{"compound": "Dy3 S2", "space_group": "R-3m", "method": "DFT (r2SCAN)", "remark": "4f moments left out", "maximum magnetic moment on an individual atom [μ_B]": 0.17, "magnetic polarization J [T]": 0.11, "absolute DOS spin polarization at E_F [%]": 15}
{"compound": "Fe7 Ga1", "space_group": "I4/mmm", "method": "DFT (r2SCAN)", "maximum magnetic moment on an individual atom [μ_B]": 2.71, "magnetic polarization J [T]": 2.19, "absolute DOS spin polarization at E_F [%]": 35, "energy of the lowest non-ferromagnetic order relative to the ferromagnetic state [meV per magnetic atom]": 81}
{"compound": "Ni2 Pt3", "space_group": "Cmmm", "method": "DFT (r2SCAN)", "maximum magnetic moment on an individual atom [μ_B]": 1.02, "magnetic polarization J [T]": 0.48, "absolute DOS spin polarization at E_F [%]": 60, "energy of the lowest non-ferromagnetic order relative to the ferromagnetic state [meV per magnetic atom]": 10}
{"compound": "Mn2CoRu", "space_group": "F-43m", "method": "DFT (r2SCAN)", "maximum magnetic moment on an individual atom [μ_B]": 3.63, "magnetic polarization J [T]": 0.58, "absolute DOS spin polarization at E_F [%]": 56, "energy of the lowest non-ferromagnetic order relative to the ferromagnetic state [meV per magnetic atom]": -220}
{"compound": "CeNb2N4", "space_group": "Cmcm", "method": "DFT (r2SCAN)", "remark": "the magnetic order is undecided", "maximum magnetic moment on an individual atom [μ_B]": 0.46, "magnetic polarization J [T]": 0.07, "absolute DOS spin polarization at E_F [%]": 54}
{"compound": "MgMn5O8", "space_group": "I-4m2", "method": "r2SCAN+U", "remark": "the magnetic order is undecided", "maximum magnetic moment on an individual atom [μ_B]": 4.01, "magnetic polarization J [T]": 0.37, "energy of the lowest non-ferromagnetic order relative to the ferromagnetic state [meV per magnetic atom]": -43}
{"compound": "Ca5 Co3 O16 Si4", "space_group": "P-1", "method": "DFT (r2SCAN)", "maximum magnetic moment on an individual atom [μ_B]": 2.59, "magnetic polarization J [T]": 0.00, "energy of the lowest non-ferromagnetic order relative to the ferromagnetic state [meV per magnetic atom]": -2}
{"compound": "Co7 Mn9", "space_group": "Pm-3m", "method": "DFT (r2SCAN)", "maximum magnetic moment on an individual atom [μ_B]": 3.38, "magnetic polarization J [T]": 1.86, "absolute DOS spin polarization at E_F [%]": 84, "energy of the lowest non-ferromagnetic order relative to the ferromagnetic state [meV per magnetic atom]": -100}
{"compound": "B1 Co4 Ge1", "space_group": "Pnma", "method": "DFT (r2SCAN)", "remark": "the magnetic order is undecided", "maximum magnetic moment on an individual atom [μ_B]": 1.46, "magnetic polarization J [T]": 0.00, "absolute DOS spin polarization at E_F [%]": 0.00, "energy of the lowest non-ferromagnetic order relative to the ferromagnetic state [meV per magnetic atom]": -2}
{"compound": "Ni1 Pm2", "space_group": "C2/m", "method": "DFT (r2SCAN)", "remark": "4f moments left out; the magnetic order is undecided", "maximum magnetic moment on an individual atom [μ_B]": 0.08, "magnetic polarization J [T]": 0.07, "absolute DOS spin polarization at E_F [%]": 12}
{"compound": "Li2V12O29", "space_group": "C2/m", "method": "r2SCAN+U", "remark": "the magnetic order is undecided", "maximum magnetic moment on an individual atom [μ_B]": 0.59, "magnetic polarization J [T]": 0.09, "absolute DOS spin polarization at E_F [%]": 97, "energy of the lowest non-ferromagnetic order relative to the ferromagnetic state [meV per magnetic atom]": 6}
{"compound": "Br5 Co1 Cs3", "space_group": "I4/mcm", "method": "r2SCAN+rVV10", "remark": "the magnetic order is undecided", "maximum magnetic moment on an individual atom [μ_B]": 2.49, "magnetic polarization J [T]": 0.10, "energy of the lowest non-ferromagnetic order relative to the ferromagnetic state [meV per magnetic atom]": 0.0}
{"compound": "Bi2 Ho5 Ni1", "space_group": "Pnma", "method": "r2SCAN+rVV10", "remark": "4f moments left out", "maximum magnetic moment on an individual atom [μ_B]": 0.12, "magnetic polarization J [T]": 0.06, "absolute DOS spin polarization at E_F [%]": 35}
{"compound": "La1 Mn2 N1 P1", "space_group": "Cmcm", "method": "DFT (r2SCAN)", "maximum magnetic moment on an individual atom [μ_B]": 3.05, "magnetic polarization J [T]": 0.00, "absolute DOS spin polarization at E_F [%]": 0.00, "energy of the lowest non-ferromagnetic order relative to the ferromagnetic state [meV per magnetic atom]": -284}
{"compound": "Al1 Ge23 N24 V72", "space_group": "Fmm2", "method": "DFT (r2SCAN)", "remark": "the magnetic order is undecided", "maximum magnetic moment on an individual atom [μ_B]": 0.60, "magnetic polarization J [T]": 0.01, "absolute DOS spin polarization at E_F [%]": 2}
{"compound": "Cd31CrO16Te16", "space_group": "C2", "method": "DFT (r2SCAN)", "remark": "the magnetic order is undecided", "maximum magnetic moment on an individual atom [μ_B]": 2.91, "magnetic polarization J [T]": 0.03, "absolute DOS spin polarization at E_F [%]": 82, "energy of the lowest non-ferromagnetic order relative to the ferromagnetic state [meV per magnetic atom]": -1}